{"formula": "formation of SiCl2* and an adsorbed iodine atom from SiCl2I* on silicon-terminated C49-type TiSi2(021) (Miller indices for a < c < b)", "xc": "harmonic transition-state theory on r2SCAN+rVV10//rev-vdW-DF2", "remark": "the same calculation in rev-vdW-DF2 missed its lab check on barriers; the surface itself rearranges; a bond is so stretched that an adsorbate may be little more than its pieces", "log10(kf/s⁻¹) at 200 °C": 9.6, "log10(kf/s⁻¹) at 300 °C": 10.3, "log10(kf/s⁻¹) at 400 °C": 10.7}
{"formula": "SiH2CH3 on Ni/Si-terminated NiSi(111)", "xc": "optB88-vdW//rev-vdW-DF2", "remark": "the same calculation in rev-vdW-DF2 missed its lab check", "reaction energy to form it from the gases CH4, SiH4 and H2 [eV]": -0.75}
{"formula": "SiPh(OMe)3 adsorbed on hydroxylated α-Al2O3(0001), with 15.3 bridging OH per nm²", "case": "coverage 0.73 per nm², intact", "xc": "r2SCAN+rVV10", "d_min(H···O) for O-H···O hydrogen bonds donated by the surface [Å]": 2.02, "largest-magnitude change in C-O bond length on adsorption (signed) [Å]": 0.017, "largest-magnitude change in Si-O bond length on adsorption (signed) [Å]": 0.012}
{"formula": "gas-phase reaction BCl2(NH2) → BCl2 + NH2", "xc": "a collision-limit estimate on r2SCAN-D4//PBE0-D3(BJ)", "remark": "not checked against measurements", "log₁₀ of the upper-bound high-pressure-limit rate coefficient in s⁻¹ at 200 °C": -40.1, "log₁₀ of the upper-bound high-pressure-limit rate coefficient in s⁻¹ at 300 °C": -29.8, "log₁₀ of the upper-bound high-pressure-limit rate coefficient in s⁻¹ at 400 °C": -22.6}
{"formula": "a-In–Ga–Zn–O with cation ratio In:Ga:Zn = 1:1:4", "case": "Zn atom (neighbours O at 1.93, 1.98 and 2.02 Å; nearest metal Zn at 2.93 Å; 1.89 Å from the defect) with the most spin in its sphere at an O vacancy (charge +1; the missing O was bonded to 4 Zn; nearest metals Zn at 1.9 Å, Zn at 1.9 Å, Zn at 2.7 Å, Zn at 2.7 Å and Zn at 3.4 Å)", "xc": "HSE06 on r2SCAN geometries", "remark": "a learned potential made the glass; it may ionize in a larger cell; this form is never the stable one in HSE06", "Ns↑ − Ns↓ in the atom's PAW sphere [electrons]": 0.087, "p-projected spin density integrated over the atomic PAW sphere [electrons]": 0.065, "d-orbital spin population in the atom's PAW sphere [electrons]": -0.004}
{"formula": "the aqueous cleavage of the Mo-O bond of MoO2(OH)-OMoO2OH (a cluster model of MoO3) by NH2OH (by its O)", "case": "3 further explicit waters, etchant at 1 mol/L, a path on which the metal first binds the new group", "xc": "ωB97M-V/C-PCM//B3LYP-D4", "remark": "this method missed its lab check; in ωB97M-V/SMD it lies below a neighboring minimum, so is no barrier from that side; includes the metal's uptake of water; the metal may hold too few waters; forms with a further bridge, which can be much lower, were left out", "Gibbs free energy of TS2 (Mo–O bond cleavage with H transfer) relative to the separated reactants at 25 °C [kJ/mol]": 5.8}
{"formula": "gas-phase reaction Ru(C2H5)Cp(CO)2 + SiH(NH2)3 → RuH(C2H5)(CO)2 + Si(NH2)3(cyclo[CHCHCHCHCH])", "case": "second reactant: a molecular model of a hydride on nitride; surface modeled: silicon nitride", "xc": "transition-state theory with Eckart tunneling on ωB97M-V//ωB97X-D3(BJ)", "remark": "not checked against measurements; another of the model's groups binds in the highest saddle, which may lie too low", "log10(k∞/cm³ molecule⁻¹ s⁻¹) at 100 °C": -39.2, "log10(k∞/cm³ molecule⁻¹ s⁻¹) at 200 °C": -34.5, "log10(k∞/cm³ molecule⁻¹ s⁻¹) at 300 °C": -31.4, "log10(k∞/cm³ molecule⁻¹ s⁻¹) at 400 °C": -29.2}
{"formula": "amorphous Al2O3 on an amorphous SiO2 substrate", "case": "Al atom (bonded to 5 O at 1.70 to 2.14 Å; 0.1 Å into the amorphous Al2O3 from the interface) in a stack", "xc": "r2SCAN ΔSCF on HSE06 geometries", "remark": "atoms' shifts narrowly missed their lab check; one small model of the interface; the frozen core made Al's shifts 12% off in test molecules", "ΔBE(Al 2p) vs. the amorphous Al2O3 interior mean [eV]": 0.36}
{"formula": "orthorhombic platinum monosilicide (PtSi)", "sg": "Pnma, No. 62", "case": "B_Si center", "xc": "RPBE", "remark": "not checked against measurements; the crystal distorts easily, so it may depend on the cell", "E_f − E_f,min for B sites, Pt-rich limit bounded by zero native defect formation energy [eV]": 0.00, "E_f − E_f,min for B sites, Si-rich limit bounded by zero native defect formation energy [eV]": 0.59, "defect formation energy relative to the lowest-energy B site, with chemical potentials halfway between their extremes [eV]": 0.01}
{"formula": "surface reaction RuCl4* + H* → RuCl3* + HCl* on the Al-terminated RuAl(100) surface", "xc": "harmonic transition-state theory on rev-vdW-DF2", "remark": "this method missed its lab check on barriers; only an estimate, as no saddle converged", "base-10 logarithm of the per-site forward rate constant in s⁻¹ at 200 °C and unit coverages": -13.9, "base-10 logarithm of the per-site forward rate constant in s⁻¹ at 300 °C and unit coverages": -8.8, "base-10 logarithm of the per-site forward rate constant in s⁻¹ at 400 °C and unit coverages": -5.3}
{"formula": "clean Al(111)", "case": "Cl atom (in Cl4Mo; bonded to Mo, and to Al of the surface; one of 2 alike) of the adsorbed product of the step MoCl5 → MoCl4* + Cl*, coverage = 0.91/nm2", "xc": "r2SCAN+rVV10", "remark": "the product may have lower forms", "r(Cl-Mo) [Å]": 2.46, "adsorbate–surface Cl–Al bond length [Å]": 2.31, "vertical offset Δz from the highest non-H atom of the pre-adsorption surface [Å]": 2.6}
{"formula": "*CH2C(O)CHC(C)O → *CHC(O)CHC(C)O + *H over Mo(111)", "xc": "rev-vdW-DF2", "d(C–H) at the transition state for the bond being cleaved [Å]": 1.85, "magnitude of the TS imaginary frequency with the slab atoms held fixed [cm⁻¹]": 745, "net QTAIM charge on the adsorbate in the transition state [e]": -2.88, "zero-point vibrational energy correction to the forward reaction barrier [eV]": -0.19}